oxidative addition PtCl2(CO)(g) + SiHCl3(g) → PtH(SiCl3)Cl2(CO)(g) / transition-state theory with Eckart tunneling on ωB97M-V//ωB97X-D3(BJ) (remark: this method missed its lab check on rates; overstated, as the saddle lies below the reactants; may be far slower at low pressure; another path may be far faster) / log10 of the fraction of collisions leading to reaction at 100 °C (high-pressure limit) -1.5 / log10 of the fraction of collisions leading to reaction at 200 °C (high-pressure limit) -2.5 / log10 of the fraction of collisions leading to reaction at 300 °C (high-pressure limit) -3.2 / log10 of the fraction of collisions leading to reaction at 400 °C (high-pressure limit) -3.6
gas-phase ligand exchange AlH(CH3)2 + Si(CH3)3(N(CH3)2) → AlH(N(CH3)2)(CH3) + Si(CH3)4 / transition-state theory with Eckart tunneling on ωB97M-V//ωB97X-D3(BJ) (remark: not checked against measurements) / log10 of the fraction of collisions leading to reaction at 100 °C (high-pressure limit) -16.8 / log10 of the fraction of collisions leading to reaction at 200 °C (high-pressure limit) -15.0 / log10 of the fraction of collisions leading to reaction at 300 °C (high-pressure limit) -13.7 / log10 of the fraction of collisions leading to reaction at 400 °C (high-pressure limit) -12.8